Calculated properties

Ba1 S1 Se2 (#113)
functional: r²SCAN+rVV10
elastic constant (C11): 57.0 GPa
elastic constant (C12): 34.8 GPa
elastic constant (C13): 22.2 GPa
elastic constant (C33): 59.4 GPa
elastic constant (C44): 24.6 GPa
elastic constant (C66): 36.0 GPa

Ga1 S3 Y1 (#40)
functional: r²SCAN+rVV10
remark: elastically unstable
elastic constant (C44): -6.4 GPa
elastic constant (C55): 29.0 GPa
elastic constant (C66): 13.6 GPa

Bi4 S1 Se5 (#12)
functional: r²SCAN+rVV10
elastic constant (C44): 28.3 GPa
elastic constant (C55): 14.8 GPa
elastic constant (C66): 21.3 GPa
elastic constant (C15): -3.3 GPa
elastic constant (C25): -9.5 GPa
elastic constant (C35): -11.7 GPa

Ca5 Mn5 O24 Sr3 Ti3 (#1)
functional: r²SCAN+U
elastic constant (C45): -1.9 GPa
elastic constant (C46): -1.7 GPa
elastic constant (C56): 1.3 GPa

Co2 Fe3 O24 P6 Te1 (#1)
functional: r²SCAN+U
elastic constant (C11): 170 GPa
elastic constant (C12): 79.2 GPa
elastic constant (C13): 80.1 GPa
elastic constant (C22): 194 GPa
elastic constant (C23): 94.9 GPa
elastic constant (C33): 207 GPa

Rh2 Ti1 Zr1 (#63)
functional: r2SCAN
elastic constant (C11): 217 GPa
elastic constant (C12): 137 GPa
elastic constant (C13): 171 GPa
elastic constant (C22): 258 GPa
elastic constant (C23): 159 GPa
elastic constant (C33): 265 GPa

Cs2 Se3 Zr1 (#63)
functional: r²SCAN+rVV10
elastic constant (C44): 13.5 GPa
elastic constant (C55): 6.1 GPa
elastic constant (C66): 4.8 GPa

Ga1 N1 Zr2 (#166)
functional: r2SCAN
elastic constant (C11): 280 GPa
elastic constant (C12): 76.4 GPa
elastic constant (C13): 106 GPa
elastic constant (C33): 233 GPa
elastic constant (C44): 89.9 GPa
elastic constant (C14): 40.6 GPa

C12H8O2N4 (#12)
functional: r²SCAN+rVV10
elastic constant (C46): -0.7 GPa

As1 Ca1 Mg1 P1 Sr1 (#36)
functional: r²SCAN+rVV10
elastic constant (C44): 30.3 GPa
elastic constant (C55): 41.3 GPa
elastic constant (C66): 45.8 GPa

Al1 Ga2 Mg2 (#127)
functional: r2SCAN
elastic constant (C11): 105 GPa
elastic constant (C12): 62.5 GPa
elastic constant (C13): 29.8 GPa
elastic constant (C33): 102 GPa
elastic constant (C44): 24.3 GPa
elastic constant (C66): 21.8 GPa

C6H8CoO4 (#13)
functional: r²SCAN+rVV10
elastic constant (C44): 4.6 GPa
elastic constant (C55): 11.5 GPa
elastic constant (C66): 18.4 GPa
elastic constant (C15): 5.3 GPa
elastic constant (C25): 1.4 GPa
elastic constant (C35): 3.7 GPa

Ag1 Ca1 La1 Pt1 (#38)
functional: r2SCAN
elastic constant (C11): 99.1 GPa
elastic constant (C12): 59.1 GPa
elastic constant (C13): 51.8 GPa
elastic constant (C22): 87.0 GPa
elastic constant (C23): 36.9 GPa
elastic constant (C33): 80.3 GPa

VCo5 (Cmmm)
functional: r2SCAN
elastic constant (C44): 162 GPa
elastic constant (C55): 164 GPa
elastic constant (C66): 163 GPa

Au8 Ca1 La2 (#12)
functional: r2SCAN
elastic constant (C11): 104 GPa
elastic constant (C12): 64.9 GPa
elastic constant (C13): 96.5 GPa
elastic constant (C22): 131 GPa
elastic constant (C23): 65.7 GPa
elastic constant (C33): 102 GPa

LaYNi4 (F-43m)
functional: r2SCAN
elastic constant (C11): 159 GPa
elastic constant (C12): 96.4 GPa
elastic constant (C44): 47.6 GPa